formula; case; theory; remark; lower bound on the imaginary frequency of the transition state [cm-1]
amorphous SiO2 with a surface OH density of 4.1 nm⁻²; reaction O-H* + Zr(NMe2)4 → O-Zr(NMe2)3* + HNMe2 (first ligand exchange), computational cell spanning 1.45 nm^2; r2SCAN+rVV10; "one patch of a glass that a learned potential made; other bonds change too; the saddle covers only a later part of the step; so low a frequency is only rough"; 66